Simulation summary

crystal	symmetry	system	functional	remark	result
Cl-terminated Si(100)-(2×1), one Cl per dimer atom	-	etch step Cl(g) → Cl (on the site's own Si), with the surface's Ge-Si (the named bond) parted (the first reaction of Cl• near the Si-Ge back bond of (*Ge)(*Si)SiCl2; once the site has reacted with 1 Cl2; Ge in place of one of the site's Si neighbours), 1.18 nm² cell	HSE06-D3(BJ)//r2SCAN+rVV10	this method missed its lab check on barriers; another bond may react more easily; includes the strain of a crowded layer; semilocal DFT tends to lower or remove radicals' barriers; the path was followed in a higher electronic state; the saddle may be that of another motion; without the halogen atom's spin-orbit coupling	transition state energy with respect to the separated reactants -0.20 eV
NH<sub>3</sub>/4H-SiC(11-20) (bare)	-	coverage 0.93 per nm², intact	HSE06-D3//r2SCAN+rVV10	the same calculation in r2SCAN+rVV10 missed its lab check	adsorption energy (negative if bound) -2.44 eV
SiI<sub>3</sub>CH<sub>2</sub>CHCH<sub>2</sub> on Ni-terminated δ-Ni<sub>2</sub>Si(100), axes b < a < c	-	-	optB88-vdW//rev-vdW-DF2	the same calculation in rev-vdW-DF2 missed its lab check; some starts fell apart, so it may be short-lived	adsorption energy E<sub>ads</sub> (negative = bound) -2.45 eV; ΔE<sub>f</sub> [CH<sub>4</sub>(g)/SiH<sub>4</sub>(g)/HI(g)/H<sub>2</sub>(g) reference] -1.74 eV
gaseous MeC≡CMe	-	name: 2-butyne	r2SCAN-D4//ωB97X-D3(BJ)	this method's mean absolute error is over its lab check's limit	IE_v 9.32 eV
F-covered Ir(111) surface (atomic F adlayer)	-	1.03 nm² cell	rev-vdW-DF2	-	work function at an adsorbate density of 7.8 nm⁻² 7.64 eV; Δq<sub>Bader</sub> per adsorbate (mean, negative for electron gain) at 7.8 nm⁻² -0.48 e; work function at an adsorbate density of 9.7 nm⁻² 8.00 eV; Δq<sub>Bader</sub> per adsorbate (mean, negative for electron gain) at 9.7 nm⁻² -0.46 e; work function at an adsorbate density of 11.6 nm⁻² 8.29 eV; Δq<sub>Bader</sub> per adsorbate (mean, negative for electron gain) at 11.6 nm⁻² -0.45 e
attack of aqueous F⁻, accompanied by NH<sub>4</sub>⁺, that breaks the Si–Si bond of the Si cluster model Si(OH)<sub>3</sub>-SiH<sub>3</sub>	-	3 further explicit waters, etchant at 1 mol/L, its parts already together, associative path	ωB97M-V/SMD//B3LYP-D4	this method missed its lab check	ΔE<sub>elec</sub> of the reactant complex vs. separated reactants -56.2 kJ mol⁻¹; ΔE<sub>elec</sub> of TS1 (Si-F formation) vs. separated reactants -25.4 kJ mol⁻¹; E<sub>el</sub>(INT1, adduct) − E<sub>el</sub>(separated reactants) -48.0 kJ mol⁻¹; second-transition-state electronic energy ΔE measured from the isolated reactants (Si–Si bond scission) -10.5 kJ mol⁻¹; ΔE<sub>elec</sub> of INT2 (bond broken, new group on the center) vs. separated reactants -32.5 kJ mol⁻¹; TS3 electronic energy (H transfer, vs. free reactants) -22.6 kJ mol⁻¹
molybdenum thermal ALD on the Mo(111) surface by alternating MoCl<sub>5</sub> and NH<sub>3</sub> pulses	-	doses: 10 Pa for 2 s then 100 Pa for 10 s, with 5 s purges	a mean-field microkinetic model on optB88-vdW//rev-vdW-DF2 (worse than guessing on published processes)	this model missed its lab check; saturation is unsure, as dense layers rebuild the surface; no growth of Mo, with solid MoCl2 favoured; that may be false, as this functional puts deposition too far uphill	net GPC (Mo, 100 °C) 0.00 atoms/nm²; net GPC (Mo, 200 °C) 0.00 atoms/nm²
disordered RuO<sub>2</sub>/Ru(0001) with 3.8 OH nm⁻², a stand-in for ruthenium's native oxide	-	tetrakis(dimethylamido)hafnium adsorbed on a full inhibitor layer of aniline (bound by aniline + OH* → C6H6N* + H2O; 3.8 per nm²), less one molecule per cell,, 1.57 nm² cell	r2SCAN+rVV10	one patch of a glass that a learned potential made	nearest-neighbor distance from the molecule's Hf to inhibitor H 3.11 Å; height of the precursor Hf atom above the topmost heavy atom of the undisturbed layer -0.2 Å; adsorbate net charge from Bader analysis 0.13 e
gas-phase reaction PH2(iPr) → PH2 + iPr	-	-	a collision-limit estimate on r2SCAN-D4//PBE0-D3(BJ)	not checked against measurements	maximum possible log10 k∞ at 200 °C, k∞ in s⁻¹ -8.6; maximum possible log10 k∞ at 300 °C, k∞ in s⁻¹ -3.8; maximum possible log10 k∞ at 400 °C, k∞ in s⁻¹ -0.5
ordered InAs<sub>0.25</sub>P<sub>0.75</sub>	P-43m, #215	interstitial H (H<sub>i</sub>), an ordered alloy, with the pure elements as reservoirs	r2SCAN+rVV10 with HSE06 band edges	a lower state may be missing; not checked against measurements	formation energy with the Fermi level at midgap 0.77 eV; thermodynamically stable charge state at E<sub>F</sub> = E<sub>VBM</sub> + E<sub>g</sub>/2 1 e
(Mg, Hf)-codoped w-AlN with Mg on 8.33% and Hf on 8.33% of cation sites	-	(0001) film at +2% biaxial strain, one quasi-random Al40Mg4Hf4N48 cell, single domain	GGA-PBEsol	not checked against measurements	C11 306 GPa; C12 116 GPa; C13 113 GPa; C33 221 GPa; C44 110 GPa
bare In<sub>0.5</sub>Ga<sub>0.5</sub>P(110) surface	-	reaction PH3(g) → PH2* + H* (dissociative adsorption; PH2 goes to the Ga atom and H to the P atom) at two bonded surface atoms (bare Ga and bare P), 1.36 nm² cell	transition-state theory on HSE06-D3(BJ)//r2SCAN+rVV10	r2SCAN+rVV10 missed its lab check on barriers; one random arrangement of the alloy	log10 r (r in s⁻¹ per free site), from the gas phase at 1 Torr and 400 °C 0.1; log10 r (r in s⁻¹ per free site), from the gas phase at 1 Torr and 550 °C 0.6; log10 r (r in s⁻¹ per free site), from the gas phase at 1 Torr and 700 °C 1.0; lg(k/s⁻¹), adsorbed state → TS, at 400 °C 3.6; lg(k/s⁻¹), adsorbed state → TS, at 550 °C 5.2; lg(k/s⁻¹), adsorbed state → TS, at 700 °C 6.3
gaseous CdO	-	name: cadmium monoxide	ωB97M-V without VV10//ωB97X-D3(BJ)	not checked against measurements; spin-contaminated	electronic contribution to the mean static polarizability 7.50 Å^3
unsupported (111) nanosheet comprising 8 cationic layers of orthorhombic Pca21-Hf<sub>0.5</sub>Zr<sub>0.5</sub>O<sub>2</sub>	-	polar axis c, Hf and Zr in alternate planes, with 4 H2O taken up on each face and 1 × (H⁺ taken off on the positive face and H⁺ added on the negative face) per 45 Å² cell	one-shot HSE06 on r2SCAN+rVV10 orbitals and geometries	not checked against measurements; some molecules are loosely bound and turn easily; sensitive to the arrangement of H	ΔIP vs. bare film (bulk VBM reference, mean of both surfaces) -1.56 eV
surface-chlorinated monoclinic HfO<sub>2</sub>(-111) (Cl coverage: 9.2 atoms/nm²)	-	reaction Hf(NH3)* + 4 Cl* → Hf vacancy + HfCl4(NH3)(g) at a top Hf atom (originally bonded to 4 O and 3 Cl), 1.31 nm² cell	HSE06-D3(BJ)//r2SCAN+rVV10	not checked against measurements; includes the strain of a crowded layer; may include a rearrangement of the surface	energy required for desorption of the etch product 2.20 eV
Fe adatom on free-standing 1H-MoS<sub>2</sub> monolayer with a θ = 21.8° 5-7 tilt GB featuring S-S bonds	-	-	r2SCAN+rVV10	this method missed its lab check	binding strength at the deepest site, measured from the isolated atom (positive if bound) 5.56 eV; saddle-point energy for permeation relative to the free atom -4.54 eV; most favourable site energy per Fe atom relative to bulk Fe -0.68 eV; formation energy of the pass-through transition state, referenced to bulk Fe 0.34 eV; energy at the most stable site relative to an adatom on the pristine sheet -3.49 eV; energy of the penetration transition state referenced to the adatom on the pristine sheet -2.47 eV
thermal ALD of Ru on Ru(0001) from Ru(cymene)(chd), then O3	-	doses: 10 Pa for 2 s then 100 Pa for 10 s, with 5 s purges, chd: 1,3-cyclohexadiene, cymene: p-cymene	a mean-field microkinetic model on optB88-vdW//rev-vdW-DF2 (worse than guessing on published processes)	this model missed its lab check; the model has no sink for the precursor's carbon, so any that stays limits growth; self-limited growth	net GPC (Ru, 400 °C) 1.7 atoms/nm²
amorphous In-Zn oxide (In:Zn = 1:3)	-	O atom (neighbours Zn at 1.92 Å (which has 3 O), Zn at 1.93 Å (4 O), Zn at 2.01 Å (4 O), In at 2.13 Å (6 O); 2.42 Å from the defect) with the most spin in its sphere at interstitial H (charge 0; as H on metal; nearest metals Zn at 1.6 Å, Zn at 1.7 Å, Zn at 2.8 Å, In at 2.9 Å and Zn at 3.4 Å)	HSE06 on r2SCAN geometries	a learned potential made the glass; the structure isn't a minimum in HSE06; this form is never the stable one in HSE06	spin-up minus spin-down s-electron count in the atomic PAW sphere 0.005 electrons; p spin population ρ<sub>p</sub> inside the atom's PAW sphere 0.178 electrons
an isolated pair of neutral Sr and Y atoms	-	lowest electronic state found, spin-unrestricted	scalar-relativistic r2SCAN	-	⟨S²⟩(R = 0.7 Å) 3.76; ⟨S²⟩(R = 0.8 Å) 3.76; ⟨S²⟩(R = 0.9 Å) 3.76; ⟨S²⟩(R = 1 Å) 3.76; ⟨S²⟩(R = 1.1 Å) 0.77; ⟨S²⟩(R = 1.2 Å) 0.75
an SnS-type monolayer of SnSe	-	at +1% biaxial strain, relaxed from a polar start	GGA-PBEsol	not checked against measurements	VBM relative to the vacuum level above -4.304 eV; conduction band edge E<sub>c</sub> relative to the vacuum level on the upper side -3.568 eV
F<sub>2</sub> on bare θ-TaN(0001) with an Ta outermost layer	-	coverage 1.12 per nm², reacted: split into 2 × F (on Ta), 1 F-F bond opened	r2SCAN+rVV10	the surface is metastable, as it has a lower form	shortest interfacial F-Ta bond, adsorbate F to substrate Ta 2.17 Å
a 3-atom W cluster on bare GaN(10-10)	-	lowest heaped or upright form	r2SCAN+rVV10	-	shortest W-W bond length in the cluster 2.30 Å; d<sub>min</sub> to surface N 2.10 Å; net Bader charge of the cluster 0.98 e; net Hirshfeld spin moment of the cluster 0.0 μ_B; cluster/support interaction energy with the isolated cluster kept at its adsorbed geometry (positive for attraction) 6.75 eV
CH<sub>3</sub>I adsorbate on the Al/Sc-terminated Al<sub>3</sub>Sc(111) facet	-	-	optB88-vdW//rev-vdW-DF2	the same calculation in rev-vdW-DF2 missed its lab check	adsorption energy E<sub>ads</sub> (negative = bound) -0.81 eV; formation energy referenced to gas-phase CH<sub>4</sub>, HI and H<sub>2</sub> -0.18 eV
O at the Σ9 (114)[1-10] symmetric tilt grain boundary in fcc Cu	-	0.92 solute atoms per nm²	RPBE	the same calculation in r2SCAN missed its lab check; a lower structure may exist	E<sub>seg</sub> at the most stable site (reference: most stable site in bulk Cu, negative = bound) -0.57 eV
amorphous InGaZnO4	-	In atom (bonded to 6 O; 3.48 Å from the defect) at an O vacancy (charge 0; the missing O was bonded to 2 Ga and 1 Zn; nearest metals Ga at 1.4 Å, Ga at 1.5 Å, Zn at 2.8 Å, In at 2.9 Å and In at 3.4 Å)	LAK on r2SCAN geometries	such values missed their lab check, which had only other elements; a learned potential made the glass; includes a lasting rearrangement of the glass	¹¹⁵In quadrupole coupling C_Q (eQV_zz/h) -332 MHz
an isolated pair of neutral Li and Nb atoms	-	lowest electronic state found, classical scattering by the repulsive part of the potential, Nb striking Li at rest, by laboratory energy	scalar-relativistic r2SCAN	not checked against measurements	elastic stopping cross section at 1439 eV 373 eV Å²; elastic stopping cross section at 4316 eV 573 eV Å²; elastic stopping cross section at 14387 eV 815 eV Å²; elastic stopping cross section at 43161 eV 911 eV Å²
CaF2	Fm-3m	fluorite-type structure, in shear on (001) along [110], other stresses relaxed	r2SCAN meta-GGA	-	change in volume when sheared to 1.4% strain 0.0 %; change in volume when sheared to 3.5% strain 0.1 %; change in volume when sheared to 7% strain 0.2 %; change in volume when sheared to 10.5% strain 0.5 %; change in volume when sheared to 14% strain 0.8 %; change in volume when sheared to 17.5% strain 1.3 %
gas-phase dissociative ionization e⁻ + BMe(OMe) → BMe + OCH3⁺ (rearranged) + 2 e⁻	-	-	B2GP-PLYP-D3(BJ)//ωB97X-D3(BJ)	not checked against measurements	thermochemical threshold at 0 K 11.95 eV
a-SiCN:H (39 at.% H, Si<sub>36</sub>N<sub>22</sub>C<sub>28</sub>H<sub>54</sub>)	-	reaction Si-N + H2S → Si-SH + H-N of one molecule with one Si-N bond, at one 1.77 Å bond picked for a low transition state, with the attacked Si bonded to 2 N and 2 C, and the leaving N to 1 H and 2 Si at angles of 116° and 118° to the bond	r2SCAN+rVV10	the glass is a bond-switching model; the attacked bond doesn't fully break	computed zone-centre energy gap of the cell at the product geometry 3.97 eV
the gas-phase reaction Cr(CO)5(PH3) → Cr(CO)5 + PH3	-	-	a collision-limit estimate on r2SCAN-D4//PBE0-D3(BJ)	not checked against measurements	maximum possible log10 k∞ at 200 °C, k∞ in s⁻¹ 1.7; maximum possible log10 k∞ at 300 °C, k∞ in s⁻¹ 4.6; maximum possible log10 k∞ at 400 °C, k∞ in s⁻¹ 6.6
lutetium vacancy on the lutetium-terminated (010) face of LuSi in the CrB structure	-	ideal cut, lowest-energy termination	PBEsol + transition-state theory with r2SCAN vibrations	the same calculation in r2SCAN missed its lab check on pure metals' adatoms; uses lower magnetic states in which it wasn't relaxed; this ideal face wouldn't be stable in equilibrium	decimal logarithm of the defect diffusivity in cm²/s for surface migration along [001] at 300 °C -27.2; lg(δD) for surface mass transport parallel to [001], δD in cm³/s, T = 100 °C, stoichiometric crystal -56.3; lg(δD) for surface mass transport parallel to [001], δD in cm³/s, T = 300 °C, stoichiometric crystal -39.9; lg(δD) for surface mass transport parallel to [001], δD in cm³/s, T = 400 °C, stoichiometric crystal -35.3
V_O in a-Ga-Zn-O (Ga:Zn = 2:1)	-	168-atom sample no. 4	DD-PBE0	a learned potential made the glass; not checked against measurements	(+2/0) charge transition level below the conduction band minimum, between the most stable site of each charge state 0.92 eV